Calculated properties

We ran PBEsol on the (110) surface plane of Co4Ni3 (Immm) (6.0 Å thick film) and found that its work function φ is 5.17 eV.

We ran LDA on the (100) surface plane of Ta2RuSi2 (C2/m) (8.6 Å thick film) and found that its work function φ is 4.64 eV.

We ran HSE03 on the (100) surface plane of Hf2TaNbGe2 (Immm) (5.7 Å thick film) and found that its work function φ is 4.05 eV.

We ran HSE06 on the (100) surface of ZrCoSi3 (Cmmm) (3.8 Å film) and found that its work function φ is 4.27 eV.

When the (110) surface plane of ScPdAuZn (F-43m) (13.5 Å thick film) is calculated with PBEsol, the work function φ is 4.12 eV.

We ran r2SCAN+rVV10 on the (001) surface plane of YbNi4P2 (P4_2/mnm) (7.1 Å thick film) and found that its work function φ is 4.25 eV.

We ran TASK on the (001) surface plane of filled beta-Mn-type Mo3Pt2N (8.5 Å thick film) and found that its work function φ is 4.18 eV.

When the (10-10) surface plane of Nb2IrCo3 (P6_3/mmc) (4.1 Å thick film) is calculated with PBEsol, the work function φ is 4.14 eV.

We ran HSE06 on the (101) surface of U3Si (I4/mcm) (9.7 Å film) and found that its work function φ is 3.55 eV.

When the (001) surface plane of BaSr (Fd-3m) (9.6 Å thick film) is calculated with HSE06, the work function φ is 2.41 eV.

We ran PBEsol on the (100) surface of La2SbTe3 (P4/nmm) (4.4 Å film) and found that its work function φ is 5.11 eV.

We ran HSE06 on the (10-11) surface of NiAl6 (R-3) (13.8 Å film) and found that its work function φ is 4.10 eV.

We ran PBEsol on a film with its surfaces parallel to the (110) planes of MoIr (≈10-Å-thick layer, film plane {100} in the underlying cubic frame) and found that its work function φ is 4.73 eV.

When the (100) surface of SrPdAuSn2 (P4/nmm) (9.3 Å film) is calculated with rMS-RPBEl, the work function φ is 3.79 eV.

When the (10-10) surface plane of Sc3As2S (P-3m1) (6.5 Å thick film) is calculated with r²SCAN, the work function φ is 3.74 eV.

We ran r2SCAN+rVV10+SOC on the (101) surface of Sr2Cu6As5 (I4/mmm) (8.2 Å film) (remark: doubtful: the cells may differ in a second way, such as a distortion that only some of them made, so their differences needn't come from the stated change) and found that its work function φ is 4.52 eV.